First-principles data

crystal	space group	theory	remark	energy of mixing from GeO2 and GeSe2 in the P3121 structure [meV/atom]
Ge3Se4O2	P1	SCAN	doubtful: it includes the strain energy of another functional's geometry	82.45